Calculated properties

[r2SCAN] ScGaO3 (space group #155): mass density = 5.023 g cm⁻³, mean distance to the closest neighbouring atom = 2.000 Å, cell length a = 5.165 Å, unit-cell parameter c = 13.96 Å, mean bond length between the Ga site and its 6 nearest neighbours = 2.027 Å
[PBE] ordered Mg0.25Zn0.75S (space group #38): mass density = 3.457 g cm⁻³, mean distance to the closest neighbouring atom = 2.371 Å, cell length a = 3.896 Å, b-axis lattice constant = 7.795 Å, unit-cell parameter c = 11.03 Å, mean bond length between the Zn site and its 4 nearest neighbours = 2.372 Å